Computed values

formula & system & method & remark & segregation energy relative to the film center (negative = favorable) [eV per Al] \\
\hline
unsupported (101) nanosheet comprising 6 cationic layers of t-HfO2 (P42/nmc) & indexed on a 3.6 × 3.6 × 5.2 Å cell, 1×2 cell, bare, doped with 2 Al for Hf and 1 O vacancy per 89 Å² cell, dopants in the outermost cation layer & one-shot HSE06 on r2SCAN+rVV10 orbitals and geometries & the same calculation in r2SCAN+rVV10 missed its lab check; the doped film is only metastable with the dopants in the middle & -0.683 \\